Crystal  Case  Theory  Remark  Result
Si vacancy with added 2 H near the interface of nitrided SiO2 on 4H-SiC(11-20)  2.2 Å deep in the 4H-SiC, measured from interface 1  DFT-HSE06  one site in one model; this method missed its lab check  isotropic C-13 hyperfine coupling of the atom with the most spin (charge state +1) 95.1 MHz
C on O's site with added H near the interface of amorphous Al2O3 on amorphous InGaZn4O7  0.3 Å into the amorphous Al2O3 from interface 1  DFT-HSE06  one site in one model; the passivant doesn't stay bonded at the defect; this method missed its lab check  isotropic C-13 hyperfine coupling of the atom with the most spin (charge state +6) 500.8 MHz